First-principles data

Formula & Method & Remark & log10 of an upper bound on the high-pressure-limit rate coefficient in cm³ molecule⁻¹ s⁻¹ at 100 °C & log10 of an upper bound on the high-pressure-limit rate coefficient in cm³ molecule⁻¹ s⁻¹ at 200 °C & log10 of an upper bound on the high-pressure-limit rate coefficient in cm³ molecule⁻¹ s⁻¹ at 300 °C & log10 of an upper bound on the high-pressure-limit rate coefficient in cm³ molecule⁻¹ s⁻¹ at 400 °C \\
\hline
exchange reaction GaH2(C2H5)(g) + BH3(g) → GaH3(g) + BH2CH2CH3(g) & collision theory for hard spheres 5 Å across & not checked against measurements; no saddle was found, and the real rate may be far lower & -9.2 & -9.1 & -9.1 & -9.1 \\
protonolysis reaction ScCl2I(g) + HI(g) → ScClI2(g) + HCl(g) & collision-limit rate theory on PBE0-D3(BJ)//ωB97X-D3(BJ) & the same calculation in ωB97M-V missed its lab check on rates; no saddle was found, and the real rate may be far lower & -10.9 & -10.6 & -10.4 & -10.3 \\
protonolysis reaction SnCl2(g) + CH3CH2OH(g) → Sn(CH3CH2O)Cl(g) + HCl(g) & collision-limit rate theory on ωB97M-V//ωB97X-D3(BJ) & this method missed its lab check on rates; no saddle was found, and the real rate may be far lower & -17.1 & -15.7 & -14.7 & -14.1 \\
gas-phase ligand exchange TiHCpCl2 + AlH3 → TiH2CpCl + AlH2Cl & collision-limit rate theory on PW6B95-D3(BJ)//ωB97X-D3(BJ) & not checked against measurements; no saddle was found, and the real rate may be far lower; the pair may be trapped as a complex & -12.7 & -11.8 & -11.1 & -10.6 \\
exchange reaction TiH2F2(g) + AlH3(g) → TiH3F(g) + AlH2F(g) & collision-limit rate theory on PW6B95-D3(BJ)//ωB97X-D3(BJ) & not checked against measurements; no saddle was found, and the real rate may be far lower; the pair may be trapped as a complex & -15.3 & -13.9 & -13.0 & -12.3 \\
exchange reaction ScH2Cl(g) + SiH4(g) → ScH3(g) + SiH3Cl(g) & collision-limit rate theory on r2SCAN-D4//ωB97X-D3(BJ) & not checked against measurements; no saddle was found, and the real rate may be far lower & -30.6 & -26.1 & -23.1 & -21.0 \\
gas-phase protolytic ligand exchange between RhCl(PF3)2 and (CH3)3CNH2 forming Rh((CH3)3CNH)(PF3)2 and HCl & collision-limit rate theory on PBE0-D3(BJ)//ωB97X-D3(BJ) & the same calculation in ωB97M-V missed its lab check on rates; no saddle was found, and the real rate may be far lower; the pair may be trapped as a complex & -20.4 & -18.5 & -17.2 & -16.3 \\
exchange reaction Ta(CH3)4Cl(g) + Al(CH3)3(g) → Ta(CH3)5(g) + Al(CH3)2Cl(g) & collision-limit rate theory on ωB97M-V//ωB97X-D3(BJ) & not checked against measurements; no saddle was found, and the real rate may be far lower & -11.8 & -11.2 & -10.8 & -10.5 \\